With DFT-r2SCAN, we obtain for Nb3Sb in Pm-3n, #223 a bulk modulus K of 181 GPa.
With DFT-r2SCAN, we obtain for LuSiBO5 in P2_1/c, #14 a bulk modulus K of 145 GPa.
With r2SCAN+D4, we obtain for CaY14HfON15 in P4/mmm, #123 a bulk modulus K of 172 GPa.
With r2SCAN+rVV10, we obtain for K3SbO in Cm a bulk modulus K of 18 GPa.
With DFT-r2SCAN, we obtain for MgCoCrO4 in P4_122, #91 a bulk modulus K of 200 GPa.
With DFT-PBEsol, we obtain for ScMo3 in P4/nmm, #129 a bulk modulus K of 149 GPa.
With DFT-r2SCAN, we obtain for Pt3Cu4Be16Ge in I-42m, #121 a bulk modulus K of 162 GPa.
In the lab, MnF2 (rutile, P42/mnm) shows a bulk modulus of 85 GPa (298 K, pressure derivative fixed at 4.2, high-pressure X-ray diffraction). Calculations on MnF2 (manganese difluoride) in Pbca, #61 with r2SCAN+U yield a bulk modulus K of 100 GPa.